{"compound": "a-Ta2O5 with a surface OH coverage of 4.7 per nm²", "system": "reaction OH* + BuSH → SBu* + H2O (BuSH = butanethiol), 1.27 nm² slab cell, gas phase at 10 Pa", "method": "transition-state theory on optB88-vdW//r2SCAN+rVV10", "remark": "not checked against measurements; one patch of a glass that a learned potential made; the slab has a lower form", "Arrhenius-form activation energy for release of the gaseous product from the surface at 250 °C [eV]": 0.62, "log10 of the first-order rate constant for desorption of the gaseous product in s⁻¹ at 250 °C": 10.0}
{"compound": "non-crystalline InGaZnO4 formed by cooling at 270 kelvin per picosecond", "system": "Zn atom (neighbours O at 1.97, 1.99 and 2.07 Å; H at 1.63 Å; nearest metal Zn at 2.91 Å; 1.63 Å from the defect) at an O vacancy holding two H (charge +2; as one H on metal and a hydroxyl; the missing O was bonded to 2 In and 2 Zn; nearest metals Zn at 1.7 Å, Zn at 1.9 Å, In at 2.9 Å, In at 3.4 Å and Ga at 3.5 Å)", "method": "LAK ΔSCF on r2SCAN geometries", "remark": "not checked against measurements; a learned potential made the glass; includes a lasting rearrangement of the glass; without the cell's charged background, about 0.2 eV higher per unit of positive charge", "Zn 2p binding energy relative to the average for zinc in the defect-free film [eV]": 0.30}
{"compound": "aqueous MoO2(OH)-OMoO2OH + H2O2 reaction (Mo–O cleaved, etchant O–O bond preserved, MoO3 cluster model)", "system": "3 additional explicit waters, etchant concentration 1 mol/L, via initial coordination of the entering group to the metal", "method": "ωB97M-V/C-PCM//B3LYP-D4", "remark": "this method missed its lab check; in ωB97M-V/SMD it lies below a neighboring minimum, so is no barrier from that side; includes the metal's uptake of water; the metal may hold too few waters; forms with a further bridge, which can be much lower, were left out", "TS2 free energy referenced to the free reactants (H-transfer step, T = 25 °C) [kJ/mol]": 36.8}
{"compound": "the aqueous equilibrium [Sc(H2O)7]³⁺ + C2O4²⁻ ⇌ [Sc(C2O4)(H2O)5]⁺ + 2 H2O", "system": "ligand, in any protonation state: oxalate", "method": "ωB97M-V/SMD//B3LYP-D4 with 12 explicit outer waters plus a DLPNO-CCSD(T) correction found without them", "remark": "the same calculation in ωB97M-V/SMD missed its lab check; the method's mean absolute error on like measurements is 2.3 log units", "common logarithm of the equilibrium binding constant at 25 °C": 14.5}
{"compound": "electron-induced dipolar dissociation of gaseous AlH2(NCO) into AlH2⁺ and NCO⁻", "method": "B2GP-PLYP-D3(BJ)//ωB97X-D3(BJ)", "remark": "not checked against measurements", "0 K thermochemical threshold energy [eV]": 8.90}
{"compound": "Ga-Zn-O in the amorphous phase (Ga:Zn at. ratio 1:1)", "system": "Ga atom (neighbours O at 1.83, 1.83, 1.85 and 1.87 Å; nearest metal Ga at 2.77 Å; 4.59 Å from the defect) at an O vacancy (charge +1; the missing O was bonded to 2 Ga and 1 Zn; nearest metals Ga at 1.8 Å, Zn at 2.0 Å, Ga at 2.7 Å, Ga at 3.5 Å and Ga at 3.6 Å)", "method": "HSE06 on r2SCAN geometries", "remark": "a learned potential made the glass; this form is never the stable one in HSE06", "atomic s spin population ρ_s in the PAW sphere [electrons]": 0.001, "p component of the local spin magnetization in the PAW sphere [electrons]": 0.001, "net spin of d character in the atom's projector augmented-wave sphere [electrons]": 0.000}
{"compound": "gas-phase reaction Cu(acac)(OH2) → Cu(acac) + H2O", "system": "acac: acetylacetonato", "method": "a collision-limit estimate on r2SCAN-D4//PBE0-D3(BJ)", "remark": "not checked against measurements", "upper-limit estimate of log10(k_∞ / s⁻¹) at T = 200 °C": 8.2, "upper-limit estimate of log10(k_∞ / s⁻¹) at T = 300 °C": 9.6, "upper-limit estimate of log10(k_∞ / s⁻¹) at T = 400 °C": 10.6}
{"compound": "cubic Cu", "space_group": "Fm-3m, cubic", "system": "sheared along [-1-12] on (111), cell otherwise free to relax", "method": "DFT (PBEsol)", "remark": "not checked against measurements; in r2SCAN an instability sets in before the peak", "engineering shear strain γ_m corresponding to the stress maximum [%]": 28}
{"compound": "single Mo adatom on Ta(110) with Pd in a quarter of its top layer", "method": "transition-state theory on r2SCAN+rVV10", "remark": "not checked against measurements; the added element's arrangement is assumed; the prefactor is assumed, and may be tenfold off", "exchange rate per path with a surface atom at 25 °C [s⁻¹]": 3.7e-06, "exchange rate per path with a surface atom at 100 °C [s⁻¹]": 0.017, "exchange rate per path with a surface atom at 250 °C [s⁻¹]": 250, "exchange rate per path with a surface atom at 400 °C [s⁻¹]": 51000}
{"compound": "perovskite phase of KNbO3", "system": "(001) film at -1% biaxial strain, space group Cm, pseudocubic axes a ≤ b, single domain at 0 K and fixed strain", "method": "DFT (PBEsol)", "remark": "the same calculation in r2SCAN+rVV10 missed its lab check; functionals give different space groups; the cell is polar, so this may be a frozen ferroelectric's response", "smallest principal static dielectric constant ε_s,min": 20.3, "intermediate principal static dielectric constant": 113, "static relative permittivity ε_r (maximum principal value)": 172}
{"compound": "In-Zn-O in the amorphous phase (In:Zn at. ratio 2:1)", "system": "O atom (bonded to 1 In and 3 Zn at 1.87 to 2.31 Å), pristine, quenched model 1", "method": "HSE06 on r2SCAN geometries", "remark": "such values missed their lab check; a learned potential made the glass", "¹⁷O quadrupolar coupling constant C_Q [MHz]": 2.61}
{"compound": "NH3(ads) on TiSi2(021) (C49 structure, Si termination, a < c < b)", "method": "RPBE//rev-vdW-DF2", "remark": "the same calculation in rev-vdW-DF2 missed its lab check", "energy of adsorption (negative = exothermic) [eV]": -0.29}
{"compound": "Al on W's site in amorphous W50Si20N30", "system": "mean over sites", "method": "RPBE on r2SCAN geometries", "remark": "not checked against measurements; a learned potential made the glass; other atoms move most in some hops; sites were chosen for an easy hop of the host's atom", "migration barrier into a neighboring W vacancy [eV]": 0.71}
{"compound": "p(2×1)-O/Mo(110) (0.5 ML, threefold hollow)", "system": "surface Mo atom (bonded to 2 O and 10 Mo, and to I of the adsorbate; 1.2 Å below the adsorbate-free surface's top heavy atom; one of 2 alike) beside intact adsorbed HfI4, surface concentration Γ = 0.89 nm⁻²", "method": "PBEsol ΔSCF on r2SCAN+rVV10 geometries", "remark": "its lab check passed, but had no case like this", "Mo 3d5/2 core-electron binding energy (CEBE) from E_F on a scale anchored to one measured line [eV]": 228.14, "Mo 3d5/2 relative binding energy (substrate line set to zero) [eV]": 0.24}
{"compound": "K adatom on a free-standing 1H-WSe2 monolayer with a V_Se2 column vacancy (top and bottom Se of the same column missing)", "system": "at the highest point of the minimum-energy path through the sheet", "method": "r2SCAN+rVV10", "remark": "the top is a crossing of two electronic states; the highest hop lies on one face, not in the crossing", "deformation energy of the sheet [eV]": 6.13}
{"compound": "V2GaC", "space_group": "P63/mmc", "system": "r2SCAN structure", "method": "r2SCAN + spin-orbit coupling", "ballistic conductance per unit area across the (0001) plane [×10¹⁵ S/m²]": 0.429, "ballistic conductance per unit area across the (10-10) plane [×10¹⁵ S/m²]": 0.697, "ballistic conductance per unit area across the (11-20) plane [×10¹⁵ S/m²]": 0.694, "ballistic conductance per unit area across the (10-11) plane [×10¹⁵ S/m²]": 0.695}